[HSE06+D3] NO2Br [Pnma]: calculated direct band gap = 4.12 eV, mass per unit volume = 2.63 g/cm^3
[r2SCAN+rVV10] CaPbF6 [P42/m]: mass per unit volume = 5.85 g/cm^3, E_coh = 4.28 eV atom⁻¹
[r2SCAN] Al2PbAs2S [R3m]: E_f = -0.61 eV atom⁻¹
[r2SCAN] Ti2FeSi2 [P4/mbm]: mass per unit volume = 4.93 g/cm^3, E_coh = 5.34 eV atom⁻¹, N(E_F) = 0.42 per eV per atom